DFT results

Calculations on a short-circuited SrRuO$_{3}$/BaTiO$_{3}$/SrRuO$_{3}$ (001) capacitor with a tetragonal P4mm film and RuO$_{2}$-terminated electrodes (13 cation planes thick, ending in BaO, cubic perovskite SrRuO3 strained to fit the film, abrupt single-domain model, at the interface that the polarization points away from) with r2SCAN+rVV10 (remark: not checked against measurements) yield a 2D density of O(film)···Ru(electrode) close contacts of 6.4 per nm², a minimum distance between O in the film and Ru in the electrode of 1.99 Å, an average O–Ru contact length (O in the film, Ru in the electrode) of 1.99 Å, a 2D density of Ba(film)···O(electrode) close contacts of 25.4 per nm², a minimum distance between Ba in the film and O in the electrode of 2.87 Å and an average Ba–O contact length (Ba in the film, O in the electrode) of 2.87 Å.